Calculated properties

At the RPBE//rev-vdW-DF2 level, adsorbed RuO(CH3)F3 on Ru(0001) (remark: the same calculation in rev-vdW-DF2 missed its lab check) shows a formation energy w.r.t. Ru(s) + CH4(g) + HF(g) + H2O(g) + H2(g) of 2.27 eV. According to PBEsol ΔSCF on r²SCAN+rVV10 geometries, a Si atom (in Cl2Si; bonded to 2 Cl, and to 3 Ir of the surface) of reacted Si2Cl6 (split into Cl2Si (on Ir), Cl3Si (on Ir) and Cl (on Ir)) on bare Ir(111) surface (surface concentration Γ = 0.98 nm⁻²) (remark: its lab check passed, but had no case like this; other products may be lower) has a Si 2p3/2 core-electron binding energy (CEBE) from EF on a scale anchored to one measured line of 100.50 eV. According to HSE06 on r²SCAN geometries, a Zn atom (bonded to 4 O at 1.94 to 2.10 Å) in a-InZnO (In:Zn = 1:1) (non-defective cell, melt-quench realization 3) (remark: such values missed their lab check; a learned potential made the glass; the sign means little, as η is near 1) has a ⁶⁷Zn NQCC (C_Q) of 24.4 MHz. At the a collision-limit estimate on ωB97M-V//PBE0-D3(BJ) with Lindemann falloff level, the gas-phase reaction MoO2I2 → MoO2I + I (remark: not checked against measurements) shows a decadic logarithm of the maximum rate coefficient in s⁻¹ at 300 °C in 100 Pa of N2 of -8.4.